- Sn3SeTe2 in P-3m1, -2.25% biaxial strain in the (0001) plane, other dimensions held: DFT-PBEsol E(ε) − E(0) 11.11 meV atom⁻¹, ⟨σ∥⟩ (tension positive) -2.807 GPa
- K4AlTaCl12 in #166, +2.4% (10-10) biaxial strain, out-of-plane dimension fixed: AM05 hole conductivity effective mass (directional harmonic mean) 2.228 m₀